Simulation summary

an adsorbed F atom on CoSi(100) with mixed Co–Si termination (5.1 F/nm² adlayer (4 per cell), weakest-bound atom in its most stable position, in the presence of the other adatoms) was studied in rev-vdW-DF2, where its F height above the topmost atoms of the clean surface equals 1.74 Å, its shortest F–Si distance equals 1.65 Å, its distance d_F–F to the nearest neighbouring F of the overlayer equals 4.42 Å and its Bader net atomic charge Q(F) equals -0.83 e.
the transition state of fluorine in-diffusion at the (10-10) surface of ruthenium (1.4 F/nm², most stable subsurface site at depth ≤ 2.15 Å ↔ most stable site at depth 2.15–4.3 Å) was studied in rev-vdW-DF2, where its F height above the topmost atoms of the clean surface equals -2.89 Å, its shortest F–Ru distance equals 1.96 Å and its Bader net atomic charge Q(F) equals -0.70 e.